Q: What does HSE06 on r2SCAN+rVV10 geometries give for a 4-layer stack of GaSe in AbbA CaaC AccA CbbC stacking (sites lettered from the bottom, anions in capitals) (remark: not checked against measurements)?
A: The mean on-site electrostatic potential of layer 2 with respect to that of layer 1 (layers labeled from the bottom) is 23.9 mV, the mean on-site electrostatic potential of layer 3 with respect to that of layer 2 (layers labeled from the bottom) is 0.0 mV and the mean on-site electrostatic potential of layer 4 with respect to that of layer 3 (layers labeled from the bottom) is -23.9 mV.

Q: What does rev-vdW-DF2 give for a 6-layer MoS2 stack with AbA CaC AbA BcB CaC AbA stacking (stacking listed bottom to top, anions in uppercase) (remark: not checked against measurements)?
A: The mean on-site electrostatic potential of layer 2 with respect to that of layer 1 (layers labeled from the bottom) is 70.4 mV, the mean on-site electrostatic potential of layer 3 with respect to that of layer 2 (layers labeled from the bottom) is -62.1 mV, the mean on-site electrostatic potential of layer 4 with respect to that of layer 3 (layers labeled from the bottom) is -63.4 mV, the mean on-site electrostatic potential of layer 5 with respect to that of layer 4 (layers labeled from the bottom) is -63.4 mV and the mean on-site electrostatic potential of layer 6 with respect to that of layer 5 (layers labeled from the bottom) is -71.6 mV.

Task: estimate the rev-vdW-DF2 result for a 6-layer stack of WSe2 in AbA BcB AbA BcB CaC BcB stacking (sites lettered from the bottom, anions in capitals) (remark: not checked against measurements).
Answer: mean on-site electrostatic potential of layer 2 with respect to that of layer 1 (layers labeled from the bottom) -40.9 mV, mean on-site electrostatic potential of layer 3 with respect to that of layer 2 (layers labeled from the bottom) 50.5 mV, mean on-site electrostatic potential of layer 4 with respect to that of layer 3 (layers labeled from the bottom) -52.1 mV, mean on-site electrostatic potential of layer 5 with respect to that of layer 4 (layers labeled from the bottom) -51.7 mV and mean on-site electrostatic potential of layer 6 with respect to that of layer 5 (layers labeled from the bottom) 41.0 mV

Q: What does rev-vdW-DF2 give for a 4-layer GaS stack with AbbA BaaB AccA CaaC stacking (stacking listed bottom to top, anions in uppercase) (remark: not checked against measurements)?
A: The mean on-site electrostatic potential of layer 2 with respect to that of layer 1 (layers labeled from the bottom) is 7.5 mV, the mean on-site electrostatic potential of layer 3 with respect to that of layer 2 (layers labeled from the bottom) is -16.6 mV and the mean on-site electrostatic potential of layer 4 with respect to that of layer 3 (layers labeled from the bottom) is -7.6 mV.

Q: What does optB86b-vdW give for a 6-layer stack of BN in Ab Bc Ab Bc Ca Bc stacking (sites lettered from the bottom, anions in capitals) (remark: not checked against measurements)?
A: The mean on-site electrostatic potential of layer 2 with respect to that of layer 1 (layers labeled from the bottom) is 156.9 mV, the mean on-site electrostatic potential of layer 3 with respect to that of layer 2 (layers labeled from the bottom) is -133.2 mV, the mean on-site electrostatic potential of layer 4 with respect to that of layer 3 (layers labeled from the bottom) is 141.0 mV, the mean on-site electrostatic potential of layer 5 with respect to that of layer 4 (layers labeled from the bottom) is 138.6 mV and the mean on-site electrostatic potential of layer 6 with respect to that of layer 5 (layers labeled from the bottom) is -156.9 mV.